Simulation summary

double perovskite Ba2ScNbO6 in Fm-3m, cubic by r²SCAN → lattice thermal conductivity in its best direction at 300 K by the Boltzmann equation in r2SCAN 6.93 W/(m K)
Mg3MoN4 in Pmn21, orthorhombic by r²SCAN → lattice thermal conductivity in its best direction at 300 K by the Boltzmann equation in r2SCAN 42.95 W/(m K)
Th2N2S in P-3m1, trigonal by r²SCAN → lattice thermal conductivity in its best direction at 300 K by the Boltzmann equation in r2SCAN 20.27 W/(m K)
CaCo2O4 in Pnma, orthorhombic by r²SCAN → lattice thermal conductivity in its best direction at 300 K by the Boltzmann equation in r2SCAN 49.36 W/(m K)
Al2SbP in I-42d by r2SCAN+rVV10 → lattice thermal conductivity in its best direction at 300 K by the Boltzmann equation in r2SCAN 32.77 W/(m K)
tetradymite-type Bi2Te2Se in R-3m by r2SCAN+D4 → lattice thermal conductivity in its best direction at 300 K by the Boltzmann equation in r2SCAN 2.39 W/(m K)
SrGeTeO6 in P312 by r²SCAN → lattice thermal conductivity in its best direction at 300 K by the Boltzmann equation in r2SCAN 12.37 W/(m K)
Ga4GeSb2Te in I-42m, tetragonal by r²SCAN → lattice thermal conductivity in its best direction at 300 K by the Boltzmann equation in r2SCAN 13.31 W/(m K)
Cu2ZnSiSe4 in I-42m by r2SCAN+rVV10 → lattice thermal conductivity in its best direction at 300 K by the Boltzmann equation in r2SCAN 6.19 W/(m K)
AgZnGaTe3 in I-42d, tetragonal, temperature: 300 by r²SCAN → lattice thermal conductivity in its best direction at 300 K by the Boltzmann equation in r2SCAN 2.84 W/(m K), mean lattice thermal conductivity with one isotope of each element at 300 K by the Boltzmann equation in r2SCAN 2.67 W/(m K), share of the heat-carrying phonons' scattering that is by four-phonon collisions at 300 K by the Boltzmann equation in r2SCAN 18.2 %, free path beyond which half of the heat is carried at 300 K by the Boltzmann equation in r2SCAN 132.4 nm, lattice thermal conductivity along a at 300 K by the Boltzmann equation in r2SCAN 2.84 W/(m K), lattice thermal conductivity along b at 300 K by the Boltzmann equation in r2SCAN 2.84 W/(m K)
CaBi2O6 in P-31m, trigonal by r²SCAN → lattice thermal conductivity in its best direction at 300 K by the Boltzmann equation in r2SCAN 8.25 W/(m K)
Y2TeS2 in Immm, orthorhombic by r2SCAN+rVV10 → lattice thermal conductivity in its best direction at 300 K by the Boltzmann equation in r2SCAN 5.72 W/(m K)
SrAl2O4 (strontium aluminate) in P21, monoclinic by r²SCAN → lattice thermal conductivity in its best direction at 300 K by the Boltzmann equation in r2SCAN 2.88 W/(m K)
Cu3PSe4 (copper selenophosphate) in Pmn21, orthorhombic by r²SCAN → lattice thermal conductivity in its best direction at 300 K by the Boltzmann equation in r2SCAN 3.43 W/(m K)
CuZn2GaTe4 in I-42m, tetragonal by r²SCAN → lattice thermal conductivity in its best direction at 300 K by the Boltzmann equation in r2SCAN 12.27 W/(m K)
HfSnTe4 in Cmc21, orthorhombic by r2SCAN+rVV10 → lattice thermal conductivity in its best direction at 300 K by the Boltzmann equation in r2SCAN 4.58 W/(m K)
Ag2MgSiTe4 in I-4, temperature: 300 by r2SCAN+rVV10 → lattice thermal conductivity in its best direction at 300 K by the Boltzmann equation in r2SCAN 0.84 W/(m K), mean lattice thermal conductivity with one isotope of each element at 300 K by the Boltzmann equation in r2SCAN 0.83 W/(m K), share of the heat-carrying phonons' scattering that is by four-phonon collisions at 300 K by the Boltzmann equation in r2SCAN 26.6 %, free path beyond which half of the heat is carried at 300 K by the Boltzmann equation in r2SCAN 27.4 nm, lattice thermal conductivity along a at 300 K by the Boltzmann equation in r2SCAN 0.84 W/(m K), lattice thermal conductivity along b at 300 K by the Boltzmann equation in r2SCAN 0.84 W/(m K)
grossite (CA2) by r²SCAN → lattice thermal conductivity in its best direction at 300 K by the Boltzmann equation in r2SCAN 12.23 W/(m K)
Na2C2O4 (disodium oxalate) in P21/c, monoclinic by r²SCAN → lattice thermal conductivity in its best direction at 300 K by the Boltzmann equation in r2SCAN 1.94 W/(m K)
chalcopyrite CuBSe2 in I-42d by r²SCAN → lattice thermal conductivity in its best direction at 300 K by the Boltzmann equation in r2SCAN 7.93 W/(m K)
Y4Ti3O12 in P1 by r²SCAN → lattice thermal conductivity in its best direction at 300 K by the Boltzmann equation in r2SCAN 5.01 W/(m K)
CdGaPS in Pca21, orthorhombic, temperature: 300 by r²SCAN → lattice thermal conductivity in its best direction at 300 K by the Boltzmann equation in r2SCAN 12.10 W/(m K), mean lattice thermal conductivity with one isotope of each element at 300 K by the Boltzmann equation in r2SCAN 10.99 W/(m K), share of the heat-carrying phonons' scattering that is by four-phonon collisions at 300 K by the Boltzmann equation in r2SCAN 14.0 %, free path beyond which half of the heat is carried at 300 K by the Boltzmann equation in r2SCAN 326.4 nm, lattice thermal conductivity along a at 300 K by the Boltzmann equation in r2SCAN 10.51 W/(m K), lattice thermal conductivity along b at 300 K by the Boltzmann equation in r2SCAN 9.41 W/(m K)
Hg3BeTe4 in I-42m, temperature: 300 by r2SCAN+rVV10 → lattice thermal conductivity in its best direction at 300 K by the Boltzmann equation in r2SCAN 0.74 W/(m K), mean lattice thermal conductivity with one isotope of each element at 300 K by the Boltzmann equation in r2SCAN 0.68 W/(m K), share of the heat-carrying phonons' scattering that is by four-phonon collisions at 300 K by the Boltzmann equation in r2SCAN 33.7 %, free path beyond which half of the heat is carried at 300 K by the Boltzmann equation in r2SCAN 42.0 nm, lattice thermal conductivity along a at 300 K by the Boltzmann equation in r2SCAN 0.74 W/(m K), lattice thermal conductivity along b at 300 K by the Boltzmann equation in r2SCAN 0.74 W/(m K)
TiSi2O6 in C2, monoclinic, temperature: 300 by r²SCAN → lattice thermal conductivity in its best direction at 300 K by the Boltzmann equation in r2SCAN 3.51 W/(m K), mean lattice thermal conductivity with one isotope of each element at 300 K by the Boltzmann equation in r2SCAN 2.95 W/(m K), share of the heat-carrying phonons' scattering that is by four-phonon collisions at 300 K by the Boltzmann equation in r2SCAN 39.4 %, free path beyond which half of the heat is carried at 300 K by the Boltzmann equation in r2SCAN 3.3 nm, lattice thermal conductivity along a at 300 K by the Boltzmann equation in r2SCAN 2.70 W/(m K), lattice thermal conductivity along b at 300 K by the Boltzmann equation in r2SCAN 2.62 W/(m K)